Calculated properties

amorphous In-Ga-Zn-O (In:Ga:Zn = 10:1:1), Zn atom (neighbours O at 2.00, 2.02, 2.03, 2.10 and 2.17 Å; H at 1.83 Å; nearest metal Ga at 2.75 Å; 1.83 Å from the defect) at interstitial H (charge 0; as H on metal; nearest metals Zn at 1.8 Å, In at 2.4 Å, Ga at 2.7 Å, In at 3.0 Å and Ga at 3.1 Å)
functional: r2SCAN
remark: a learned potential made the glass; the isotropic part lacks core polarization; this form is never the stable one in HSE06
A_iso(⁶⁷Zn): -30.4 MHz
⁶⁷Zn hyperfine tensor eigenvalue closest to zero: -16.3 MHz
⁶⁷Zn hyperfine coupling Ayy (intermediate-magnitude principal value): -35.4 MHz
principal ⁶⁷Zn hyperfine coupling constant of largest magnitude: -39.6 MHz

non-crystalline InGaZnO₄ with 6.9 surface OH groups per square nanometer, reaction O-H* + Ru(EtCp)2 → O-Ru(EtCp)* + EtCpH (Ru(EtCp)2 = bis(ethylcyclopentadienyl)ruthenium) at a full inhibitor layer of butanethiol (bound by BuSH + OH* → C4H9S* + H2O; 5.2 per nm²), 1.16 nm² cell
functional: optB88-vdW//r2SCAN+rVV10
remark: not checked against measurements; from a constrained structure, not a true saddle; one patch of a glass that a learned potential made; the slab has a lower form
TS energy relative to separated reactants: 4.87 eV
energy barrier with respect to the adsorbed state: 5.84 eV
ΔETS, inhibited minus uninhibited surface, each at its best site: 4.55 eV

La-doped wurtzite Al₀.₇₅Sc₀.₂₅N with La on 16.7% of cation sites, (0001) film at -2% biaxial strain, one quasi-random Al28Sc12La8N48 cell, uniform polarization reversal through the layered hexagonal structure
functional: LDA
remark: the same calculation in r2SCAN+rVV10 missed its lab check; real films switch at far lower fields
intrinsic coercive field from the maximum slope of the switching path, forward: 34.0 MV/cm
intrinsic coercive field for backward switching, from the steepest slope of the energy path: 39.2 MV/cm

ScF₃(100) (5-fold-coordinated site), ligand transfer F* + Si(CH3)4 → CH3* + SiF(CH3)3, which hands CH3 to a top Sc atom (originally bonded to 5 F), 1.62 nm² cell
functional: rev-vdW-DF2//r2SCAN+rVV10
remark: r2SCAN+rVV10 missed its lab check on barriers; the product has a lower form
effective barrier including desorption, defined as the largest rise from any state to a later state: 2.31 eV

bare Cu(111) surface, reaction [C4H10O3P]* + MoO2Cl2 → Cl* + [C4H10O3P]MoO2Cl* at a full inhibitor layer of butylphosphonic acid (bound by BuPO3H2 → PC4H10O3* + ½ H2; 5.4 per nm²), 1.48 nm² cell, gas at 10 Pa
functional: transition-state theory on r2SCAN+rVV10
remark: not checked against measurements; a higher saddle may lie on the way; from a constrained structure, not a true saddle; the top may be a constrained point on the way into the layer; with estimated vibrations
Arrhenius activation energy referenced to the adsorbed state at 400 °C: 1.07 eV
log10 of the prefactor of the reaction from the adsorbed state in s⁻¹ at 400 °C: 13.0
log10 of the forward rate constant from the adsorbed state (s⁻¹) at 400 °C: 4.9
log10(r_fwd / s⁻¹) per site at 400 °C, reverse reaction neglected: -5.5

(2×2)-O/Ru(0001) (0.25 ML, hcp hollow), surface O atom (bonded to 2 Ru, and to Si of the adsorbate; 0.6 Å above the adsorbate-free surface's top heavy atom) beside reacted Si(nPr)Cl3 (split into C3H7ClSi (on O and Ru) and 2 × Cl (on Ru)), coverage 0.99 per nm²
functional: r2SCAN+rVV10
remark: other products may be lower
minimum O–Ru bond length: 2.13 Å
d_max(O–Ru): 2.29 Å
interatomic distance of the O-Si bond (substrate to adsorbate): 1.67 Å

gas-phase abstraction pathway from SiH₂I₂ + SiH₃ to SiH₂I + SiH₃I
functional: transition-state theory with Eckart tunneling on ωB97M-V//ωB97X-D3(BJ)
log10 rate constant (cm3 molecule-1 s-1, 100 °C, high-P limit): -17.4
log10 rate constant (cm3 molecule-1 s-1, 200 °C, high-P limit): -16.6
log10 rate constant (cm3 molecule-1 s-1, 300 °C, high-P limit): -16.0
log10 rate constant (cm3 molecule-1 s-1, 400 °C, high-P limit): -15.6

a Si dangling bond (backed by two O and one Si) near the interface of SiO2 on Si(001) (model 2), 0.9 Å into the amorphous SiO2 from interface 1, total charge +1, reaction: Si-H → bare Si + H in a nearby bond
functional: HSE06
remark: one path at one site in one model; this method missed its lab check
energy of the transition state relative to the neutral passivated site alone and a hole at the valence edge of Si: 2.76 eV
energy of the final state relative to the neutral passivated site alone and a hole at the valence edge of Si: 2.18 eV

Si, substitutional Cu dopant, net spin 0 μB at charge -1 and 1 μB at charge -2
functional: HISS + one-dimensional multiphonon theory with HSE06 coupling
remark: the spin is unsure; a lower electronic state was found; the carrier changes its orbital on the way; such values missed their lab check badly, and real capture can be far faster
direct multiphonon electron capture cross-section at 300 K, charge state -1: 9.6e-18 cm²

gas-phase dissociative ionization e⁻ + Ru(C4H6)(CO)3 → Ru(CO)3 + 1,3-C4H6⁺ + 2 e⁻, ligand: butadiene
functional: PBE0-D3(BJ)//ωB97X-D3(BJ)
remark: not checked against measurements
thermochemical threshold Eth(0 K): 11.44 eV

amorphous indium gallium oxide (1:5 In:Ga) with one O replaced by F, at an O site originally bonded to Ga at 1.91 Å, Ga at 2.06 Å, Ga at 2.07 Å, In at 2.33 Å, Fermi level at the conduction band minimum, against ½F2 and ½O2
functional: DD-PBE0
remark: a learned potential made the glass; not checked against measurements; one site in one model
defect formation energy, q = +1: -0.16 eV
defect formation energy, q = -1: 0.25 eV

WSi₂ (space group I4/mmm), B randomly substituted for Si, 12.2 per 100 lattice sites, or 18% of the Si sites
functional: r2SCAN on PBEsol geometries
approximate relative contribution of tungsten to the PDOS at EF: 91 %
approximate relative contribution of silicon to the PDOS at EF: 7 %
approximate relative contribution of boron to the PDOS at EF: 3 %